Formula, Space group, Case, Functional, Result
PtPdSi₂, "Pmc2₁, No. 26", -, DFT (PBEsol), density of states within about 0.2 eV of the Fermi energy 0.263 states/eV per atom; VRH shear modulus G 74.61 GPa; polycrystalline Young's modulus (Hill) 197.1 GPa; Poisson's ratio (Hill) 0.321; longitudinal sound velocity vl (polycrystalline) 5.291 km/s; isotropic aggregate VS 2.720 km/s
GaIr₂Nb, "I4/mmm, No. 139", -, HSE06 hybrid DFT, density of states within about 0.2 eV of the Fermi energy 0.118 states/eV per atom
Rh₃Nb₂Ta, "P4/mmm, No. 123", -, DFT-LDA, density of states within about 0.2 eV of the Fermi energy 0.810 states/eV per atom
MoW₂Ta, "Pm, No. 6", -, LDA (VWN), density of states within about 0.2 eV of the Fermi energy 0.394 states/eV per atom; average vF 7.575 10⁵ m/s
Zr3Sn, Pm-3m, -, r2SCAN meta-GGA, density of states within about 0.2 eV of the Fermi energy 1.079 states/eV per atom; average vF 3.083 10⁵ m/s
Zn₂InNi₂Ca, "P-3m1, No. 164", -, r2SCAN meta-GGA, density of states within about 0.2 eV of the Fermi energy 0.384 states/eV per atom
Zn₂RuLa₃, "P4/mmm, No. 123", -, r2SCAN meta-GGA, density of states within about 0.2 eV of the Fermi energy 0.994 states/eV per atom
Cu₇Te, "Fm-3m, No. 225", cell parameters taken from Pd₇Te, DFT (PBEsol), density of states within about 0.2 eV of the Fermi energy 0.397 states/eV per atom
SnCu₄Zr, "F-43m, No. 216", -, DFT (PBEsol), density of states within about 0.2 eV of the Fermi energy 0.903 states/eV per atom
ZnPdCuMg, "F-43m, No. 216", -, DFT-LDA, density of states within about 0.2 eV of the Fermi energy 0.326 states/eV per atom; average vF 10.59 10⁵ m/s
rock-salt HfC, Fm-3m, +1% uniaxial strain along [110], revTPSS, "density of states within about 0.2 eV of the Fermi energy 0.142 states/eV per atom; strain energy per atom 1.638 meV/atom; uniaxial stress (+ tensile, − compressive) 4.337 GPa"
PdRuHf₂, "P4/mmm, No. 123", -, LDA+SOC, density of states within about 0.2 eV of the Fermi energy 0.735 states/eV per atom; average vF 4.450 10⁵ m/s